Relaxed structures from a DFT study of PtAl2 (Fm-3m); fluorite-type structure, in shear on (001) along [110]

They can include metastable forms, forms that only their symmetry keeps from distorting, and reference structures, such as a clean host or a free molecule. Many lattices were held, and may come from another functional.

The crystal (PtAl2), relaxed in r2SCAN with its shear strain held at 1.4% and its other strains free:
{"group": "C2/m", "cell": {"a": 7.177, "b": 4.171, "c": 4.171, "beta": 124.73}, "sites": [["Al", "4i", 0.25, 0.5, 0.2529], ["Pt", "2a", 0, 0, 0]]}

The crystal (PtAl2), relaxed in r2SCAN with its shear strain held at 3.5% and its other strains free:
{"group": "C2/m", "cell": {"a": 7.104, "b": 4.173, "c": 4.173, "beta": 123.95}, "sites": [["Al", "4i", 0.2498, 0.5, 0.2572], ["Pt", "2a", 0, 0, 0]]}

The crystal (PtAl2), relaxed in r2SCAN with its shear strain held at 7% and its other strains free:
{"group": "C2/m", "cell": {"a": 6.978, "b": 4.177, "c": 4.181, "beta": 122.69}, "sites": [["Al", "4i", 0.2491, 0.5, 0.264], ["Pt", "2a", 0, 0, 0]]}

The crystal (PtAl2), relaxed in r2SCAN with its shear strain held at 10.5% and its other strains free:
{"group": "C2/m", "cell": {"a": 6.84, "b": 4.185, "c": 4.202, "beta": 121.59}, "sites": [["Al", "4i", 0.2485, 0.5, 0.271], ["Pt", "2a", 0, 0, 0]]}

The crystal (PtAl2), relaxed in r2SCAN with its shear strain held at 14% and its other strains free:
{"group": "C2/m", "cell": {"a": 6.697, "b": 4.195, "c": 4.229, "beta": 120.55}, "sites": [["Al", "4i", 0.2474, 0.5, 0.2779], ["Pt", "2a", 0, 0, 0]]}

The crystal (PtAl2), relaxed in r2SCAN with its shear strain held at 17.5% and its other strains free:
{"group": "C2/m", "cell": {"a": 6.54, "b": 4.207, "c": 4.267, "beta": 119.64}, "sites": [["Al", "4i", 0.2458, 0.5, 0.2846], ["Pt", "2a", 0, 0, 0]]}

The crystal (PtAl2), relaxed in r2SCAN with its shear strain held at 21% and its other strains free:
{"group": "C2/m", "cell": {"a": 6.375, "b": 4.223, "c": 4.305, "beta": 118.75}, "sites": [["Al", "4i", 0.2434, 0.5, 0.2903], ["Pt", "2a", 0, 0, 0]]}

The crystal (PtAl2), relaxed in r2SCAN with its shear strain held at 24.5% and its other strains free:
{"group": "C2/m", "cell": {"a": 6.209, "b": 4.241, "c": 4.341, "beta": 117.8}, "sites": [["Al", "4i", 0.2402, 0.5, 0.2951], ["Pt", "2a", 0, 0, 0]]}

The crystal (PtAl2), relaxed in r2SCAN with its shear strain held at 28% and its other strains free:
{"group": "C2/m", "cell": {"a": 6.046, "b": 4.254, "c": 4.383, "beta": 116.86}, "sites": [["Al", "4i", 0.2367, 0.5, 0.2997], ["Pt", "2a", 0, 0, 0]]}

The crystal (PtAl2), relaxed in r2SCAN with its shear strain held at 31.5% and its other strains free:
{"group": "C2/m", "cell": {"a": 5.896, "b": 4.253, "c": 4.429, "beta": 115.85}, "sites": [["Al", "4i", 0.2335, 0.5, 0.3033], ["Pt", "2a", 0, 0, 0]]}

The crystal (PtAl2), relaxed in r2SCAN with its shear strain held at 35% and its other strains free:
{"group": "C2/m", "cell": {"a": 5.763, "b": 4.26, "c": 4.455, "beta": 114.51}, "sites": [["Al", "4i", 0.229, 0.5, 0.3051], ["Pt", "2a", 0, 0, 0]]}

The crystal (PtAl2), relaxed in r2SCAN with its shear strain held at 38.5% and its other strains free:
{"group": "C2/m", "cell": {"a": 5.643, "b": 4.263, "c": 4.478, "beta": 113.02}, "sites": [["Al", "4i", 0.2236, 0.5, 0.307], ["Pt", "2a", 0, 0, 0]]}

The crystal (PtAl2), relaxed in r2SCAN with its shear strain held at 42.87% and its other strains free:
{"group": "C2/m", "cell": {"a": 5.526, "b": 4.256, "c": 4.507, "beta": 110.98}, "sites": [["Al", "4i", 0.2163, 0.5, 0.3083], ["Pt", "2a", 0, 0, 0]]}

The crystal (PtAl2), relaxed in r2SCAN with its shear strain held at 42% and its other strains free:
{"group": "C2/m", "cell": {"a": 5.562, "b": 4.254, "c": 4.5, "beta": 111.32}, "sites": [["Al", "4i", 0.2184, 0.5, 0.3075], ["Pt", "2a", 0, 0, 0]]}

The crystal (PtAl2), relaxed in PBEsol with its shear strain held at 1.4% and its other strains free:
{"group": "C2/m", "cell": {"a": 7.174, "b": 4.169, "c": 4.17, "beta": 124.73}, "sites": [["Al", "4i", 0.25, 0.5, 0.2529], ["Pt", "2a", 0, 0, 0]]}

The crystal (PtAl2), relaxed in PBEsol with its shear strain held at 3.5% and its other strains free:
{"group": "C2/m", "cell": {"a": 7.101, "b": 4.17, "c": 4.172, "beta": 123.95}, "sites": [["Al", "4i", 0.2498, 0.5, 0.2573], ["Pt", "2a", 0, 0, 0]]}

The crystal (PtAl2), relaxed in PBEsol with its shear strain held at 7% and its other strains free:
{"group": "C2/m", "cell": {"a": 6.974, "b": 4.176, "c": 4.18, "beta": 122.7}, "sites": [["Al", "4i", 0.2491, 0.5, 0.2642], ["Pt", "2a", 0, 0, 0]]}

The crystal (PtAl2), relaxed in PBEsol with its shear strain held at 10.5% and its other strains free:
{"group": "C2/m", "cell": {"a": 6.836, "b": 4.185, "c": 4.201, "beta": 121.6}, "sites": [["Al", "4i", 0.2484, 0.5, 0.2712], ["Pt", "2a", 0, 0, 0]]}

The crystal (PtAl2), relaxed in PBEsol with its shear strain held at 14% and its other strains free:
{"group": "C2/m", "cell": {"a": 6.688, "b": 4.196, "c": 4.228, "beta": 120.58}, "sites": [["Al", "4i", 0.2472, 0.5, 0.2781], ["Pt", "2a", 0, 0, 0]]}

The crystal (PtAl2), relaxed in PBEsol with its shear strain held at 17.5% and its other strains free:
{"group": "C2/m", "cell": {"a": 6.526, "b": 4.211, "c": 4.266, "beta": 119.71}, "sites": [["Al", "4i", 0.2453, 0.5, 0.2849], ["Pt", "2a", 0, 0, 0]]}

The crystal (PtAl2), relaxed in PBEsol with its shear strain held at 21% and its other strains free:
{"group": "C2/m", "cell": {"a": 6.348, "b": 4.231, "c": 4.308, "beta": 118.92}, "sites": [["Al", "4i", 0.2426, 0.5, 0.2912], ["Pt", "2a", 0, 0, 0]]}

The crystal (PtAl2), relaxed in PBEsol with its shear strain held at 24.5% and its other strains free:
{"group": "C2/m", "cell": {"a": 6.165, "b": 4.26, "c": 4.343, "beta": 118.04}, "sites": [["Al", "4i", 0.2385, 0.5, 0.2962], ["Pt", "2a", 0, 0, 0]]}

The crystal (PtAl2), relaxed in PBEsol with its shear strain held at 28% and its other strains free:
{"group": "C2/m", "cell": {"a": 5.977, "b": 4.28, "c": 4.389, "beta": 117.27}, "sites": [["Al", "4i", 0.2343, 0.5, 0.3015], ["Pt", "2a", 0, 0, 0]]}

The crystal (PtAl2), relaxed in PBEsol with its shear strain held at 31.5% and its other strains free:
{"group": "C2/m", "cell": {"a": 5.769, "b": 4.308, "c": 4.433, "beta": 116.52}, "sites": [["Al", "4i", 0.2284, 0.5, 0.3065], ["Pt", "2a", 0, 0, 0]]}

The crystal (PtAl2), relaxed in PBEsol with its shear strain held at 33.25% and its other strains free:
{"group": "C2/m", "cell": {"a": 5.645, "b": 4.335, "c": 4.448, "beta": 116.14}, "sites": [["Al", "4i", 0.2235, 0.5, 0.3089], ["Pt", "2a", 0, 0, 0]]}

The crystal (PtAl2), relaxed in RPBE with its shear strain held at 1.4% and its other strains free:
{"group": "C2/m", "cell": {"a": 7.273, "b": 4.226, "c": 4.227, "beta": 124.73}, "sites": [["Al", "4i", 0.25, 0.5, 0.253], ["Pt", "2a", 0, 0, 0]]}

The crystal (PtAl2), relaxed in RPBE with its shear strain held at 3.5% and its other strains free:
{"group": "C2/m", "cell": {"a": 7.199, "b": 4.227, "c": 4.23, "beta": 123.95}, "sites": [["Al", "4i", 0.2498, 0.5, 0.2575], ["Pt", "2a", 0, 0, 0]]}

The crystal (PtAl2), relaxed in RPBE with its shear strain held at 7% and its other strains free:
{"group": "C2/m", "cell": {"a": 7.069, "b": 4.232, "c": 4.238, "beta": 122.7}, "sites": [["Al", "4i", 0.2492, 0.5, 0.2644], ["Pt", "2a", 0, 0, 0]]}

The crystal (PtAl2), relaxed in RPBE with its shear strain held at 10.5% and its other strains free:
{"group": "C2/m", "cell": {"a": 6.931, "b": 4.241, "c": 4.258, "beta": 121.59}, "sites": [["Al", "4i", 0.2483, 0.5, 0.2714], ["Pt", "2a", 0, 0, 0]]}

The crystal (PtAl2), relaxed in RPBE with its shear strain held at 14% and its other strains free:
{"group": "C2/m", "cell": {"a": 6.783, "b": 4.252, "c": 4.286, "beta": 120.57}, "sites": [["Al", "4i", 0.2473, 0.5, 0.2784], ["Pt", "2a", 0, 0, 0]]}

The crystal (PtAl2), relaxed in RPBE with its shear strain held at 17.5% and its other strains free:
{"group": "C2/m", "cell": {"a": 6.621, "b": 4.265, "c": 4.324, "beta": 119.67}, "sites": [["Al", "4i", 0.2456, 0.5, 0.2851], ["Pt", "2a", 0, 0, 0]]}

The crystal (PtAl2), relaxed in RPBE with its shear strain held at 21% and its other strains free:
{"group": "C2/m", "cell": {"a": 6.444, "b": 4.285, "c": 4.37, "beta": 118.9}, "sites": [["Al", "4i", 0.243, 0.5, 0.2915], ["Pt", "2a", 0, 0, 0]]}

The crystal (PtAl2), relaxed in RPBE with its shear strain held at 24.5% and its other strains free:
{"group": "C2/m", "cell": {"a": 6.266, "b": 4.309, "c": 4.407, "beta": 118.01}, "sites": [["Al", "4i", 0.2392, 0.5, 0.2964], ["Pt", "2a", 0, 0, 0]]}

The crystal (PtAl2), relaxed in RPBE with its shear strain held at 28% and its other strains free:
{"group": "C2/m", "cell": {"a": 6.096, "b": 4.32, "c": 4.45, "beta": 117.09}, "sites": [["Al", "4i", 0.2357, 0.5, 0.3009], ["Pt", "2a", 0, 0, 0]]}

The crystal (PtAl2), relaxed in RPBE with its shear strain held at 31.5% and its other strains free:
{"group": "C2/m", "cell": {"a": 5.927, "b": 4.33, "c": 4.493, "beta": 116.13}, "sites": [["Al", "4i", 0.2314, 0.5, 0.3049], ["Pt", "2a", 0, 0, 0]]}

The crystal (PtAl2), relaxed in RPBE with its shear strain held at 35% and its other strains free:
{"group": "C2/m", "cell": {"a": 5.731, "b": 4.363, "c": 4.521, "beta": 115.08}, "sites": [["Al", "4i", 0.2242, 0.5, 0.3083], ["Pt", "2a", 0, 0, 0]]}

The crystal (PtAl2), relaxed in RPBE with its shear strain held at 35.88% and its other strains free:
{"group": "C2/m", "cell": {"a": 5.668, "b": 4.376, "c": 4.529, "beta": 114.88}, "sites": [["Al", "4i", 0.2216, 0.5, 0.3096], ["Pt", "2a", 0, 0, 0]]}
